rVV10 run on Sn2SSeTe2 (Pm) (remark: doubtful: it relaxed to a cell whose proportions differ from the given one's by over 8%) finished: volume = 28.7 Å³ per atom
PBEsol+DMFT run on FeCo4Al3 (P4/mmm) finished: theoretical band gap = 0.00 eV
PET-MAD-S 1.6+D3(BJ) (machine-learned potential) run on Ba2Ag2SeTeH2 (P4mm) finished: lowest optical phonon at the zone centre (negative if imaginary) = 51.64 cm⁻¹
r2SCAN run on CuRhMo₃Ti₃ (R3) finished: density of states within about 0.2 eV of the Fermi level = 0.762 states/eV per atom